Computed values

PET-OMAD-S (machine-learned potential) predicts that Y2ScGaAlN5 (space group Cm) (remark: doubtful: the cell and its end members may not have kept one structure) has an enthalpy of mixing ΔH_mix from the Cm end members Y2Sc2AlN5 and Y2Ga2AlN5 of 25.51 meV/atom.